Computed values

Ga2TeSe (P3m1), +0.8% biaxial strain in the (0001) plane by PBE+D3(BJ) -> lattice constant a 3.970 Å, lattice constant c 16.06 Å, density 5.244 g/cm³, mean distance to the nearest neighbour 2.522 Å, shortest distance from Se to its first shell of neighbours 2.537 Å, longest distance from Se to its first shell of neighbours 2.538 Å
MgZn5O6 (No. 146) by DFT-PBE -> lattice constant a 5.684 Å, lattice constant c 15.82 Å, density 5.031 g/cm³, mean distance to the nearest neighbour 1.993 Å, shortest distance from Zn to its first shell of neighbours 1.997 Å, longest distance from Zn to its first shell of neighbours 2.017 Å
beta-MnNi by DFT-PBE (remark: not the ground state) -> lattice constant a 2.896 Å, density 7.769 g/cm³, mean distance to the nearest neighbour 2.508 Å, shortest distance from Ni to its first shell of neighbours 2.508 Å, longest distance from Ni to its first shell of neighbours 2.508 Å; vs observed: a = 2.97 Å (β, cubic, powder, precipitate isolated from aged Fe-Ni-Mn martensite, X-ray diffraction)
Sr2ZnSn3O9 (No. 123), under 4.5 GPa pressure by DFT-r2SCAN -> lattice constant a 4.007 Å, lattice constant c 11.99 Å, density 6.387 g/cm³, mean distance to the nearest neighbour 2.159 Å, mean distance from the Zn site to its 12 nearest neighbours 2.801 Å
Lu2Fe3Co4B3 (No. 191) by DFT-PBE -> lattice constant a 4.981 Å, lattice constant c 12.90 Å
ScIn2AlO6 (No. 8), +2% equibiaxial strain in (010) by DFT (LDA) -> lattice constant a 11.70 Å, lattice constant b 3.067 Å, lattice constant c 6.745 Å, density 5.637 g/cm³, mean distance to the nearest neighbour 1.985 Å, shortest distance from Sc to its first shell of neighbours 1.944 Å
Sn5S4Se (No. 71), +1% equibiaxial strain in (001) by DFT-PBE -> lattice constant a 4.205 Å, lattice constant b 5.957 Å, lattice constant c 20.67 Å, density 5.137 g/cm³, mean distance to the nearest neighbour 2.930 Å, shortest distance from Se to its first shell of neighbours 2.979 Å
Zr9Co7In14 (No. 225) by DFT-PBE -> lattice constant a 13.36 Å
Hf2ZrS6 (R-3), +1.5% biaxial strain in the (0001) plane by PBE+D3(BJ) -> lattice constant a 6.346 Å, lattice constant c 17.12 Å, density 5.343 g/cm³, mean distance to the nearest neighbour 2.549 Å, shortest distance from Hf to its first shell of neighbours 2.547 Å, longest distance from Hf to its first shell of neighbours 2.547 Å
In4Ga2PAs5 (No. 5) by DFT-PBEsol -> lattice constant a 5.898 Å, lattice constant b 17.82 Å, lattice constant c 5.899 Å, density 5.379 g/cm³, mean distance to the nearest neighbour 2.522 Å, β of the conventional cell 90.16 °
Al2SeS (Pmn21), +0.5% uniaxial strain along [001] by DFT-PBE -> lattice constant a 3.748 Å, lattice constant b 5.785 Å, lattice constant c 9.412 Å, density 2.686 g/cm³, mean distance to the nearest neighbour 2.355 Å, shortest distance from Se to its first shell of neighbours 2.436 Å
KO4Cl (No. 216), under 4.5 GPa pressure by DFT-PBE -> lattice constant a 7.202 Å, density 2.463 g/cm³, mean distance to the nearest neighbour 1.719 Å; vs observed: KO4Cl (cubic KO4Cl type, F-43m) at ambient pressure: a = 7.47 Å (form stable above 295 C); KO4Cl (cubic, F-43m) at ambient pressure: density 2.177 g/cm³ (613 K, X-ray density, X-ray powder diffraction)
C, two-dimensional (2D) nanosheet by DFT-PBEsol -> lattice constant a 2.459 Å, mean distance to the nearest neighbour 1.419 Å, height between the outermost atoms 0.000 Å, shortest distance from C to its first shell of neighbours 1.419 Å, longest distance from C to its first shell of neighbours 1.419 Å
hexagonal perovskite RbNiCl3, -1% [0001] uniaxial strain by DFT-r2SCAN -> lattice constant a 6.981 Å, lattice constant c 5.825 Å, density 3.384 g/cm³, mean distance to the nearest neighbour 2.617 Å, shortest distance from Ni to its first shell of neighbours 2.398 Å, longest distance from Ni to its first shell of neighbours 2.398 Å; vs observed: unstrained RbNiCl3 (P63/mmc): a = 6.95, c = 5.9 Å (298 K)
KLaTi2O6 (No. 25) by DFT-PBEsol -> lattice constant a 3.890 Å, lattice constant b 7.813 Å, lattice constant c 3.890 Å, density 5.194 g/cm³, mean distance to the nearest neighbour 2.090 Å
Zr3N2O3 (Cmcm), +2.4% biaxial strain in the (001) plane by DFT-PBE -> lattice constant a 4.160 Å, lattice constant b 10.95 Å, lattice constant c 10.54 Å, density 4.838 g/cm³, mean distance to the nearest neighbour 2.143 Å, shortest distance from O to its first shell of neighbours 2.123 Å